Calculated properties

Q: What does DFT-r2SCAN give for Sr<sub>2</sub>Ni<sub>2</sub>Ru<sub>2</sub>Si<sub>3</sub>Ge (No. 5) (+1.5% biaxial strain in the (001) plane, other dimensions held)?
A: The electronic density of states near the Fermi level (within about 0.2 eV) is 0.372 states/eV per atom, the strain energy per atom is 4.983 meV atom⁻¹ and the ⟨σ<sub>∥</sub>⟩ (tension positive) is 2.798 GPa.

Task: estimate the r2SCAN+SOC result for ZrPt8 (I4/mmm).
Answer: electronic density of states near the Fermi level (within about 0.2 eV) 0.884 states/eV per atom

Task: estimate the DFT-r2SCAN result for V3Pb (Cmcm).
Answer: electronic density of states near the Fermi level (within about 0.2 eV) 0.883 states/eV per atom

Q: What does DFT-PBEsol give for La2ScInO (P4/mmm)?
A: The electronic density of states near the Fermi level (within about 0.2 eV) is 0.873 states/eV per atom, the modulus of rigidity (Hill average) is 37.02 GPa, the Young's modulus (Voigt–Reuss–Hill average) is 95.87 GPa, the C11 is 145.6 GPa, the C12 is 18.40 GPa and the C13 is 61.18 GPa.

Q: What does DFT-r2SCAN give for intermetallic NbMo<sub>4</sub> (No. 166)?
A: The electronic density of states near the Fermi level (within about 0.2 eV) is 0.483 states/eV per atom.

As measured, unstrained VPt3 (phase not stated) has an ordered moment of 1 μB (for V, 1.7 K, atomically ordered).
Q: What does r2SCAN+SOC give for L12 VPt<sub>3</sub> (-1.5% uniaxial strain along [001])?
A: The electronic density of states near the Fermi level (within about 0.2 eV) is 0.938 states/eV per atom, the maximum local spin moment is 1.678 Bohr magnetons and the maximum absolute local orbital moment is 0.052 Bohr magnetons.

Task: estimate the r2SCAN+rVV10 result for intermetallic Cd<sub>2</sub>Zr<sub>2</sub>Zn (No. 139) (on the lattice of Mg2Zr2Zn).
Answer: electronic density of states near the Fermi level (within about 0.2 eV) 0.694 states/eV per atom

Task: estimate the HSE12s result for HfTaWMo (Pm) (on the lattice of TiTaWMo).
Answer: electronic density of states near the Fermi level (within about 0.2 eV) 0.760 states/eV per atom and ⟨v<sub>F</sub>⟩ 5.014 10⁵ m/s

Q: What does HLE17 give for Ti<sub>2</sub>SnS<sub>3</sub>Se<sub>3</sub> (No. 156)?
A: The electronic density of states near the Fermi level (within about 0.2 eV) is 0.162 states/eV per atom.

Task: estimate the r2SCAN+D3(BJ)-ATM result for intermetallic TaAu<sub>5</sub> (No. 12) (+3% biaxial strain in the (001) plane, other dimensions held).
Answer: electronic density of states near the Fermi level (within about 0.2 eV) 0.444 states/eV per atom, strain energy per atom 33.04 meV atom⁻¹ and ⟨σ<sub>∥</sub>⟩ (tension positive) 9.169 GPa

Q: What does BEEF-vdW give for Ti<sub>3</sub>CN<sub>2</sub> (No. 71)?
A: The electronic density of states near the Fermi level (within about 0.2 eV) is 0.379 states/eV per atom.

Task: estimate the DFT-PBEsol result for TaGeSi (No. 65).
Answer: electronic density of states near the Fermi level (within about 0.2 eV) 0.281 states/eV per atom, Drude plasma energy ħω_p averaged over directions 5.572 eV and directionally averaged resistivity–mean free path product 13.37 10⁻¹⁶ Ω m²

Task: estimate the DFT (LDA) result for Co<sub>2</sub>Si (dicobalt silicide) (No. 225) (+2% biaxial strain in the (001) plane, other dimensions held).
Answer: electronic density of states near the Fermi level (within about 0.2 eV) 1.506 states/eV per atom, ⟨v<sub>F</sub>⟩ 2.885 10⁵ m/s, near-E<sub>F</sub> spin polarization -28.78 %, maximum local spin moment 0.225 Bohr magnetons, strain energy per atom 13.18 meV atom⁻¹ and ⟨σ<sub>∥</sub>⟩ (tension positive) 8.804 GPa

Q: What does DFT (LDA) give for BaY2Si6 (R-3m) (remark: doubtful)?
A: The electronic density of states near the Fermi level (within about 0.2 eV) is 0.521 states/eV per atom.

Q: What does DFT-r2SCAN give for the niobium copper gallium carbide Nb<sub>4</sub>CuGaC<sub>2</sub> (No. 187)?
A: The electronic density of states near the Fermi level (within about 0.2 eV) is 0.396 states/eV per atom.

Task: estimate the DFT-PBEsol result for the magnesium copper arsenide Mg<sub>2</sub>Cu<sub>3</sub>As (No. 166).
Answer: electronic density of states near the Fermi level (within about 0.2 eV) 0.264 states/eV per atom, modulus of rigidity (Hill average) 50.11 GPa, Young's modulus (Voigt–Reuss–Hill average) 128.2 GPa, C11 172.7 GPa, C12 58.03 GPa and C13 61.14 GPa

Q: What does DFT-PBEsol give for the hafnium niobium titanium nitride HfNbTi<sub>2</sub>N<sub>2</sub> (No. 6)?
A: The electronic density of states near the Fermi level (within about 0.2 eV) is 0.455 states/eV per atom, the modulus of rigidity (Hill average) is 115.2 GPa, the Young's modulus (Voigt–Reuss–Hill average) is 293.7 GPa, the Drude plasma energy ħω_p averaged over directions is 3.276 eV, the directionally averaged resistivity–mean free path product is 16.29 10⁻¹⁶ Ω m² and the polycrystalline Poisson's ratio ν (Hill average) is 0.275.

Task: estimate the optPBE-vdW result for the strontium lanthanum silver arsenide SrLaAg<sub>2</sub>As<sub>2</sub> (No. 164) (on the lattice of SrLaAg2Sb2).
Answer: electronic density of states near the Fermi level (within about 0.2 eV) 0.481 states/eV per atom

Task: estimate the DFT-PBEsol result for intermetallic Ru<sub>2</sub>RhAl<sub>3</sub> (No. 65).
Answer: electronic density of states near the Fermi level (within about 0.2 eV) 0.647 states/eV per atom

Q: What does optB88-vdW give for intermetallic RuRhZnSn (No. 216)?
A: The electronic density of states near the Fermi level (within about 0.2 eV) is 0.325 states/eV per atom and the ⟨v<sub>F</sub>⟩ is 7.057 10⁵ m/s.

Q: What does r2SCAN+rVV10 give for intermetallic V<sub>4</sub>NiPd (No. 65) (+1.5% biaxial strain in the (001) plane)?
A: The electronic density of states near the Fermi level (within about 0.2 eV) is 1.016 states/eV per atom, the strain energy per atom is 3.000 meV atom⁻¹ and the ⟨σ<sub>∥</sub>⟩ (tension positive) is 2.426 GPa.

Q: What does DFT (LDA) give for RhP (P63/mmc)?
A: The electronic density of states near the Fermi level (within about 0.2 eV) is 0.578 states/eV per atom and the ⟨v<sub>F</sub>⟩ is 5.708 10⁵ m/s.

Q: What does DFT-PBEsol give for intermetallic V<sub>6</sub>Nb (No. 148) (on the lattice of Ta6Nb)?
A: The electronic density of states near the Fermi level (within about 0.2 eV) is 1.972 states/eV per atom.

Task: estimate the DFT-PBEsol result for intermetallic Sr<sub>3</sub>MgAg<sub>2</sub> (No. 123).
Answer: electronic density of states near the Fermi level (within about 0.2 eV) 0.900 states/eV per atom, modulus of rigidity (Hill average) 15.07 GPa, Young's modulus (Voigt–Reuss–Hill average) 38.22 GPa, C11 47.25 GPa, C12 18.55 GPa and C13 19.73 GPa

Q: What does DFT-r2SCAN give for intermetallic Nb<sub>3</sub>Rh (No. 223)?
A: The electronic density of states near the Fermi level (within about 0.2 eV) is 0.658 states/eV per atom.

Task: estimate the MVS result for the hafnium vanadium carbide HfV<sub>2</sub>C (No. 65) (on the lattice of HfTi2C) (remark: doubtful: the cells may be in different spin or electronic states, so their differences needn't come from the stated change).
Answer: electronic density of states near the Fermi level (within about 0.2 eV) 0.716 states/eV per atom and ⟨v<sub>F</sub>⟩ 2.590 10⁵ m/s

Q: What does DFT-r2SCAN give for intermetallic Mo<sub>2</sub>NiRh (No. 25) (on the lattice of Mo2IrRh)?
A: The electronic density of states near the Fermi level (within about 0.2 eV) is 0.801 states/eV per atom, the ⟨v<sub>F</sub>⟩ is 3.870 10⁵ m/s, the Drude plasma energy ħω_p averaged over directions is 5.254 eV and the directionally averaged resistivity–mean free path product is 8.506 10⁻¹⁶ Ω m².

Q: What does DFT-PBEsol give for LaPdGe<sub>2</sub>Si (No. 107)?
A: The electronic density of states near the Fermi level (within about 0.2 eV) is 0.263 states/eV per atom, the modulus of rigidity (Hill average) is 47.30 GPa, the Young's modulus (Voigt–Reuss–Hill average) is 123.5 GPa, the C11 is 162.7 GPa, the C12 is 77.36 GPa and the C13 is 80.88 GPa.

Q: What does PBEsol+SOC give for intermetallic CrMn<sub>2</sub>Pd (No. 225)?
A: The electronic density of states near the Fermi level (within about 0.2 eV) is 2.646 states/eV per atom, the maximum local spin moment is 3.468 Bohr magnetons and the maximum absolute local orbital moment is 0.031 Bohr magnetons.

Task: estimate the DFT (LDA) result for intermetallic CrRh<sub>4</sub> (No. 139).
Answer: electronic density of states near the Fermi level (within about 0.2 eV) 1.148 states/eV per atom

Q: What does DFT-r2SCAN give for YCo<sub>2</sub>SiAs (No. 107) (on the lattice of YCo2SiP)?
A: The electronic density of states near the Fermi level (within about 0.2 eV) is 0.422 states/eV per atom, the near-E<sub>F</sub> spin polarization is 16.32 % and the maximum local spin moment is 0.725 Bohr magnetons.

Q: What does r2SCAN+SOC give for intermetallic SrCuPtGa<sub>2</sub> (No. 119)?
A: The electronic density of states near the Fermi level (within about 0.2 eV) is 0.475 states/eV per atom.